Computed values

Compound & Space group & Theory & Remark & Mixing enthalpy with respect to R3m CdZnSe$_2$ and R3m HgZnSe$_2$ [meV/atom] \\
\hline
rhombohedral CdHg$_3$Zn$_4$Se$_8$ & R3m & DFT-HSE06 & doubtful: it includes the strain energy of another functional's geometry & 0.134 \\